Computed values

We ran MACE-MPA-0 (machine-learned potential) on YAlTaNbO8 [P2] (remark: doubtful: the cell and its end members may not have kept one structure) and found that its formation energy referenced to the P2 phases of Y2TaNbO8 and Al2TaNbO8 is 59.39 meV atom⁻¹.